{"compound": "L12 TiCo₃", "space_group": "Pm3̄m, cubic", "method": "PW91", "density of states within about 0.2 eV of the Fermi energy [states/eV per atom]": 1.307, "largest on-site spin moment [Bohr magnetons]": 0.000}